Simulation summary

crystal; space group; theory; enthalpy of formation [eV per atom]
β′-NbRu; -; SevenNet-l3i5 (machine-learned potential); -0.2
trigonal NiIn2; #164; r²SCAN; 0.1
orthorhombic PbSnSbF; #38; LDA; -0.6
ZrTi3Se5Te3; P3m1; rev-vdW-DF2; -1.0
orthorhombic Sr2OBr2; #65; GGA-PBEsol; -2.4
monoclinic CoNiF4; #14; GGA-PBEsol; -1.7
monoclinic ordered LiInS0.5Se1.5; #5; MACE-MPA-0 (machine-learned potential); -0.9
tetragonal Re2MoO9; #123; GGA-PBE; -1.7